DFT results

## 180° (010) wall between ferroelectric domains of Pca21 orthorhombic Hf₀.₅Zr₀.₅O₂, with the tetragonal pattern kept and the polar layers shifted by half a cell, cations ordered in planes that alternate along c, at -1% biaxial strain across the polar axis
LDA on r2SCAN+rVV10 geometries results
remark: not checked against measurements
wall energy: 350.7 mJ/m²
barrier for the whole wall to move one step (with oxygen staying in its cation tetrahedron): 72.5 mJ/m²

## the 180° domain wall on (10-10) in wurtzite ZnSe, the zigzag inversion boundary IDB*, at +3% biaxial strain across the polar axis
HSE06 on r2SCAN+rVV10 geometries results
remark: not checked against measurements
wall energy: 93.1 mJ/m²
barrier for the whole wall to move one step: 190.7 mJ/m²

## the 180° domain wall on (11-20) in R3c LiTaO3, the Y wall, at -2% biaxial strain across the polar axis
r2SCAN+rVV10 results
remark: not checked against measurements
wall energy: 96.1 mJ/m²
barrier for the whole wall to move one step: 42.9 mJ/m²
change in polarization across the wall: 132.2 μC/cm²
expansion across the wall: 1 pm
largest Bloch-like polar displacement in the wall: 0.04 Å

## the 180° domain wall on (100) in polar orthorhombic (Pca21) ZrO2, with the tetragonal pattern kept and the polar layers shifted by half a cell, at +1% biaxial strain across the polar axis
LDA on r2SCAN+rVV10 geometries results
remark: not checked against measurements
wall energy: 405.3 mJ/m²
barrier for the whole wall to move one step (with oxygen staying in its cation tetrahedron): 23.1 mJ/m²

## the 180° domain wall on (11-20) in wurtzite SiC, the armchair inversion boundary, at -4% biaxial strain across the polar axis
GGA-PBEsol results
remark: not checked against measurements
wall energy: 661.9 mJ/m²
barrier for the whole wall to move one step: 688.7 mJ/m²
change in polarization across the wall: 420.9 μC/cm²

## the 180° domain wall on (010) in polar orthorhombic (Pca21) Zr0.875Ti0.125O2, with the tetragonal pattern kept and the polar layers in register, one random arrangement of 216 sites
HSE06 on r2SCAN+rVV10 geometries results
remark: not checked against measurements; the walls aren't all flat
wall energy: 151 mJ/m²

## 180° DW on (21-30) in wurtzite-type AlN, an IDB* with a kink every 2½ cells, whose step moves those kinks, at +5% biaxial strain across the polar axis
HSE06 on r2SCAN+rVV10 geometries results
remark: not checked against measurements
wall energy: 215.6 mJ/m²
barrier for the whole wall to move one step: 110.3 mJ/m²

## 180° (010) wall between ferroelectric domains of Pca21 orthorhombic HfO₂, with the tetragonal pattern kept and the polar layers in register, at -3% biaxial strain across the polar axis
GGA-PBEsol results
remark: not checked against measurements
wall energy: 507.4 mJ/m²
barrier for the whole wall to move one step (with oxygen staying in its cation tetrahedron): 26.1 mJ/m²
change in polarization across the wall (with oxygen staying in its cation tetrahedron): 127.2 μC/cm²

## 180° DW on (11-20) in wurtzite-type Al₀.₇₀₈Sc₀.₂₉₂N, the armchair inversion boundary, one random arrangement of 240 sites
r2SCAN+rVV10 results
remark: not checked against measurements
wall energy: 235 mJ/m²
mean barrier for the wall to move one step, held flat: 178 mJ/m²

## 180° DW on (11-20) in wurtzite-type Al₀.₂₅₀In₀.₇₅₀N, the armchair inversion boundary, one random arrangement of 240 sites
PBEsol on r2SCAN+rVV10 geometries results
remark: not checked against measurements
wall energy: 251 mJ/m²
mean barrier for the wall to move one step, held flat: 253 mJ/m²

## the 180° domain wall on (10-10) in wurtzite ZnO, the zigzag inversion boundary IDB*, at +4% biaxial strain across the polar axis
r2SCAN+rVV10 results
remark: not checked against measurements
wall energy: 130.1 mJ/m²
barrier for the whole wall to move one step: 113.8 mJ/m²
change in polarization across the wall: 133.6 μC/cm²

## 180° DW on (21-30) in wurtzite-type InN, an IDB* with a kink every 2½ cells, whose step moves those kinks, at -2% biaxial strain across the polar axis
HSE06 on r2SCAN+rVV10 geometries results
remark: not checked against measurements
wall energy: 255.7 mJ/m²
barrier for the whole wall to move one step: 172.0 mJ/m²